Computed values

A (010) slab of orthorhombic SnHfS3 (space group Pnma) (5.5 Å film) was studied in DFT (LDA), where its EA equals 4.4 eV.

Within DFT (LDA), a (001)-cut slab of NaAsF6 (sodium hexafluoroarsenate(V)) (about 8 Å thick (on the ordered crystal's own axes), with H for the outermost F) is found to have an EA of 2.5 eV.

Within hybrid DFT (HSE06), the (0001) surface of α-quartz GeO2 (space group P3121) (9.4 Å film) is found to have an EA of 4.6 eV.

A (11-20)-cut slab of MgSnCTe (about 8 Å thick (on the ordered crystal's own axes), with S for the outermost Te) was studied in DFT-PBE, where its EA equals 4.4 eV.